formula  system  theory  shortest Rh-Al distance (adsorbate Rh, surface Al) [Å]  minimum Rh(ads)-Rh(surf) bond distance [Å]  shortest C-Rh distance (adsorbate C, surface Rh) [Å]  shortest O-Al distance (adsorbate O, surface Al) [Å]  shortest C-Al distance (adsorbate C, surface Al) [Å]  shortest O-Rh distance (adsorbate O, surface Rh) [Å]
Rh(acac)2 adsorbed on Al/Rh-terminated RhAl(110)  acac: acetylacetonate  rev-vdW-DF2  2.38  2.99  2.26  1.86  2.54  2.23